ωB97M-V/C-PCM//B3LYP-D4 run on HCl-induced splitting of Al(NH₂)₂(NH₃)-NHAl(NH₂)₂(NH₃) (AlN model cluster) at its Al–N bond under aqueous conditions, 3 extra explicit H2O, [preassociated etchant] = 1 M, direct route, no adduct (remark: this method missed its lab check; the change with temperature is unreliable; the metal has fewer neighbors than in many solids, so may react far more easily than its film; the metal may hold too few waters; ωB97M-V's barriers on metals are below measured ones; forms with a further bridge, which can be much lower, were left out) finished: log10 of the Eyring rate constant per bond (s⁻¹) at 80 °C and 1 M preassociated etchant = -2.7
rev-vdW-DF2 run on reaction PH* → H* + P* on Al/Cu-terminated θ-CuAl2(101) finished: breaking P-H bond distance at the TS = 1.95 Å, imaginary frequency of the transition state (magnitude, rigid slab) = 823 cm⁻¹, net charge on the adsorbate at the saddle point (Bader partitioning) = -1.39 e, ZPVE correction to the forward barrier height = -0.07 eV
PBE0-D3(BJ) on r2SCAN+rVV10 geometries run on a-SiOCN containing 11 at.% H (Si₄₀O₄₀N₁₈C₁₀H₁₄ cell), reaction Si-O + H2S → Si-SH + H-O of one molecule with one Si-O bond, for cleavage of one typical 1.66 Å bond between the Si under attack (bound to 2 O, 1 N, 1 C) and the departing O (bound to 2 Si, bond angle 120°) (remark: the glass is a bond-switching model; the attacked bond doesn't fully break) finished: computed supercell bandgap at the Γ point in the transition state = 5.81 eV, computed zone-center band gap of the reacted supercell = 5.78 eV
r2SCAN ΔSCF on HSE06 geometries run on Al₂SiO₅ on (0001) GaN, N atom (bonded to 1 H at 1.01 Å and 3 Ga at 1.95 to 1.96 Å; bonded to the added H; 6.4 Å into the GaN from the interface at the N face (000-1) of GaN) at interstitial H (charge +1; 5.4 Å into the GaN from the interface at the N face (000-1) of GaN) in a stack (remark: atoms' shifts narrowly missed their lab check; one small model of the interface) finished: shift in the nitrogen 1s core-electron binding energy from its mean inside the pristine GaN = 1.31 eV
r2SCAN molecular dynamics run on initially bare TiN(100), then modified (N replaced by 3 F: 5.6 per nm²), recoil ejection of F from the surface, kick along the outward normal to the F atom, which has 3 F-Ti bonds to the surface and lies 2.81 Å below the highest atom, 0.71 nm² cell at 0 K (remark: not checked against measurements) finished: threshold recoil energy Eth = 10.6 eV, recoil-threshold to frozen-atom-removal energy ratio = 1.58
ωB97X-D3(BJ) run on the product complex of the gas-phase ligand exchange RhF6 + TiCl4 → RhClF5 + TiCl3F, quartet finished: MBO(F–Ti) for the longer additional inter-reactant bond = 0.28, Hirshfeld partial charge summed over the first reactant's atoms = -0.24 e, spin density summed over the first reactant's atoms = 1.87
RPBE//rev-vdW-DF2 run on transfer of one chlorine atom from RhCl₃* to the surface, leaving RhCl₂*, on RhAl(110) (Al/Rh-terminated, 7.9 preadsorbed CH₃/nm²), slab area 1.01 × 10⁻¹⁴ cm² per cell finished: coverage-induced shift of the transition-state energy from its clean-surface value, both relative to the gas phase = 3.92 eV
PW6B95-D3(BJ)//ωB97X-D3(BJ) run on gas-phase adduct of In(OH)F₂ with H₂O preceding protonolysis to In(OH)₂F and HF, spin singlet (remark: not checked against measurements) finished: H(298 K) − ΣH(free reactants, 298 K) = -82.0 kJ mol⁻¹
ωB97X-D3(BJ) run on vapor-phase conversion of VOCl₃ and Al(C₂H₅)₃ into VO(C₂H₅)Cl₂ and Al(C₂H₅)₂Cl by exchange of ligands finished: r_V–C (new bond in product 1) = 1.98 Å, Mayer bond order of the first product's new vanadium–carbon bond = 1.10, partial atomic charge (Hirshfeld) on V in product 1 = 0.46 e, length of the new aluminum–chlorine bond in the second reaction product = 2.11 Å, Mayer bond order of the new Al-Cl bond in the second product = 1.14, net charge on Al in the second product from Hirshfeld population analysis = 0.56 e
HSE06 band edges on the r2SCAN+rVV10 line-up run on ferroelectric Pca2_1 HfO₂(001) film sandwiched between Mo(110) electrodes under short-circuit conditions, 8 cation planes thick, bcc Mo strained to fit the film, abrupt single-domain model, polarization counted from cubic fluorite, with 1/2 O added for each outermost cation at its top interface, polarized away from the top interface (remark: this method missed its lab check) finished: electron SBH at the interface on the tail side of the polarization vector = 2.19 eV, n-type Schottky barrier with polarisation pointing towards the interface = 2.81 eV, φBp at the interface where P points from the electrode into the film = 3.98 eV, Schottky barrier for holes ΦBp (P toward the contact) = 3.35 eV
harmonic transition-state theory on rev-vdW-DF2 run on dissociation of adsorbed CH₃CH₂OH into adsorbed CH₃CHOH and H on CH₂CHCH₂-precovered Ir(111) (2.9 CH₂CHCH₂ per nm²), slab area 1.03 × 10⁻¹⁴ cm² per cell (remark: this method missed its lab check on clean surfaces' barriers) finished: log10 of the forward rate constant in s⁻¹ at 200 °C = 4.4, log10 of the forward rate constant in s⁻¹ at 300 °C = 5.7, log10 of the forward rate constant in s⁻¹ at 400 °C = 6.6, log10 of the reverse rate constant in s⁻¹ at 300 °C, per site at unit coverages = 4.6
r2SCAN+rVV10//rev-vdW-DF2 run on reaction MoH2(EtCp)2* → MoH(EtCp)2* + H* on Mo(110) precovered with 9.1 H per nm², slab area 1.75 × 10⁻¹⁴ cm² per cell (remark: the same calculation in rev-vdW-DF2 missed its lab check on clean surfaces' barriers) finished: transition-state energy relative to the gas-phase reactant = -4.60 eV, coverage-induced shift of the transition-state energy from its clean-surface value, both relative to the gas phase = 0.45 eV
PBEsol run on ZrO₂:Nd (Pca2₁, 6.25% cation-site substitution, 1.56% of O sites vacant for charge balance), (111) film, 0% biaxial strain, Zr₃₀Nd₂O₆₃ SQS cell, homogeneous polarization switching via Pbcm with O crossing the cation planes (remark: not checked against measurements) finished: ferroelectric switching barrier = 128.4 meV per formula unit, energy difference between the reversed and initial states at fixed dopant positions = 3.8 meV per formula unit, half the switched polarization along c = 66.0 μC/cm2
PBEsol run on (0001)-oriented β-Si₃N₄ with 6.0 NH₂ and 6.0 NH surface species per nm², band of the bend of NH bonded to two Si (the 3rd highest in wavenumber of 3 such; one mode per cell) at the reacting site after the step N-H* + Si(nPr)Cl3 → N-Si(nPr)Cl2* + HCl, computational cell 1.5 nm² in area (remark: not checked against measurements; the product may have lower forms) finished: infrared intensity I⊥ (per cell, field perpendicular to the surface plane) = 0.6 km/mol
ωB97X-D3(BJ) run on gaseous Pt(CO)2(PMe3), name: dicarbonyl(trimethylphosphine)platinum finished: ZPE = 3.567 eV
B3LYP-D4/C-PCM run on the third intermediate in the aqueous cleavage of the Si-O bond of Si(OH)2-O in the ring Si(OH)2O(SiH2O)3 (a cluster model of SiO2) by HF, 3 further explicit waters, etchant at 1 mol/L, associative path; at this point: adduct finished: Si–O distance to the leaving group = 1.955 Å, internuclear separation R(Si–F) of the new bond = 1.683 Å, angle between the newly formed bond and the leaving-group bond = 176 deg